monoclinic Sr<sub>3</sub>P<sub>4</sub> (Cc), Se substitutional on P (Se<sub>P</sub>) (8-fold site), 1 out of 16
functional: SevenNet-0 (machine-learned potential)
ΔE<sub>sub</sub>: -0.38 eV

4H-SnS<sub>2</sub> (P6<sub>3</sub>mc), As substitutional on S (As<sub>S</sub>) (site 1 of 2), 1 out of 16
functional: PBE+D3(BJ)
ΔE<sub>sub</sub>: 2.05 eV

cubic HfSc<sub>3</sub>N<sub>4</sub> (Pm-3m), C substitutional on N (C<sub>N</sub>) (next to 2 Hf and 4 Sc), 1 out of 16
functional: SevenNet-0 (machine-learned potential)
ΔE<sub>sub</sub>: 2.32 eV

cubic YCu<sub>2</sub>Er (Fm-3m), Au substitutional on Cu (Au<sub>Cu</sub>), 1 out of 16
functional: DFT-r2SCAN
remark: doubtful: it includes the strain energy of another functional's geometry
ΔE<sub>sub</sub>: -1.37 eV

trigonal Ge<sub>2</sub>InSbTe<sub>5</sub> (P3m1), As substitutional on Te (As<sub>Te</sub>) (site 3 of 5), 1 out of 20
functional: PET-MAD-S 1.6 (machine-learned potential)
remark: doubtful: it includes the strain energy of another functional's geometry
ΔE<sub>sub</sub>: 0.68 eV

rhombohedral TiTaC<sub>2</sub> (R-3m), Mn substitutional on Ti (Mn<sub>Ti</sub>), 1 out of 7
functional: DFT-PBEsol
ΔE<sub>sub</sub>: 3.16 eV

monoclinic SnPb<sub>2</sub>Se<sub>2</sub>Te (C2/m), Ga substitutional on Sn (Ga<sub>Sn</sub>), 1 out of 5
functional: DFT-PBEsol
remark: doubtful
ΔE<sub>sub</sub>: 0.31 eV

monoclinic Sc<sub>4</sub>AlInN<sub>6</sub> (C2), C substitutional on N (C<sub>N</sub>) (site 1 of 3), 1 out of 24
functional: DFT-r2SCAN
remark: doubtful: it includes the strain energy of another functional's geometry
ΔE<sub>sub</sub>: 4.06 eV

TiTaAl2 (Pmmm), Nb substituting for Ta, 1 in 8
functional: DFT-PBE
remark: doubtful: it includes the strain energy of another functional's geometry
ΔE<sub>sub</sub>: -0.17 eV

hexagonal MoNbTe<sub>4</sub> (P-6m2), W substitutional on Mo (W<sub>Mo</sub>), 1 out of 4
functional: DFT-r2SCAN
remark: doubtful: it includes the strain energy of another functional's geometry
ΔE<sub>sub</sub>: 0.63 eV

orthorhombic YInN<sub>2</sub> (Imm2), Ti substitutional on Y (Ti<sub>Y</sub>) (site 3 of 4), 1 out of 8
functional: r2SCAN+D3(BJ)-ATM
remark: doubtful: it includes the strain energy of another functional's geometry
ΔE<sub>sub</sub>: 1.20 eV

rhombohedral ordered ScGa<sub>0.5</sub>Al<sub>0.5</sub>O<sub>3</sub> (R3), Pb substitutional on Al (Pb<sub>Al</sub>), 1 out of 4
functional: DFT-PBE
remark: doubtful: it includes the strain energy of another functional's geometry
ΔE<sub>sub</sub>: 7.02 eV

Mo3CrN4 (P-6m2), O substituting for N (next to 6 Mo), 1 in 16
functional: DFT-PBE
remark: doubtful
ΔE<sub>sub</sub>: -0.57 eV

orthorhombic TaWN<sub>2</sub> (Pmm2), Sb substitutional on Ta (Sb<sub>Ta</sub>), 1 out of 8
functional: SevenNet-0 (machine-learned potential)
ΔE<sub>sub</sub>: 3.72 eV

tetragonal NaZnSb (P4/nmm), Cu substitutional on Zn (Cu<sub>Zn</sub>), 1 out of 8
functional: DFT-PBEsol
ΔE<sub>sub</sub>: 0.16 eV

triclinic Bi<sub>3</sub>SbSe<sub>3</sub>Te<sub>3</sub> (P1), Ti substitutional on Bi (Ti<sub>Bi</sub>) (site 1 of 3), 1 out of 9
functional: PBE+D3(BJ)
ΔE<sub>sub</sub>: -0.93 eV

corundum-type In<sub>2</sub>O<sub>3</sub>, Hg substitutional on In (Hg<sub>In</sub>), 1 out of 12
functional: DFT-r2SCAN
ΔE<sub>sub</sub>: 5.21 eV

rhombohedral Mg<sub>2</sub>TiGeO<sub>6</sub> (R3), Al substitutional on Ti (Al<sub>Ti</sub>), 1 out of 4
functional: PET-OMat-S (machine-learned potential)
ΔE<sub>sub</sub>: 2.00 eV

4H-ZnS (P6<sub>3</sub>mc), Ga substitutional on Zn (Ga<sub>Zn</sub>) (site 1 of 2), 1 out of 16
functional: r2SCAN+rVV10
remark: doubtful: it includes the strain energy of another functional's geometry
ΔE<sub>sub</sub>: 1.95 eV

trigonal Mg<sub>2</sub>CdZn<sub>3</sub>O<sub>6</sub> (P3m1), F substitutional on O (F<sub>O</sub>) (site 3 of 6), 1 out of 18
functional: DFT-PBE
ΔE<sub>sub</sub>: -0.32 eV

HfNI, S substitutional on I (S<sub>I</sub>) in a sheet, 1 out of 8
functional: DFT-PBE
remark: doubtful
ΔE<sub>sub</sub>: 0.56 eV

β-BiI (C2/m), Te substituting for I (site 1 of 2), 1 in 12
functional: DFT (LDA)
remark: doubtful: it includes the strain energy of another functional's geometry
ΔE<sub>sub</sub>: 1.14 eV

trigonal ordered Cd<sub>0.5</sub>Zn<sub>0.5</sub>S<sub>0.5</sub>Se<sub>0.5</sub> (P3m1), I substitutional on S (I<sub>S</sub>), 1 out of 9
functional: PET-MAD-S 1.6 (machine-learned potential)
ΔE<sub>sub</sub>: 0.72 eV

Ga2Al3As3Sb2 (Cm), Ge substituting for Al (site 2 of 3), 1 in 9
functional: PET-MAD-S 1.6 (machine-learned potential)
ΔE<sub>sub</sub>: 1.58 eV